Simulation summary

Crystal; Space group; Case; Functional; Result
WMoSe4; Pmmn; sheet, 1 layer; PBE+D3(BJ); "mean nearest-neighbour distance 2.534 Å; out-of-plane distance between the outermost atoms 3.364 Å; cell parameter a 3.285 Å; lattice constant b 5.692 Å"
KYAl8; C2/m; (0 1 0)-oriented surface, thickness t = 6.4 Å; LDA; "mean nearest-neighbour distance 2.735 Å; film thickness t from the outermost nuclear positions 5.480 Å; shortest interatomic distance 2.566 Å"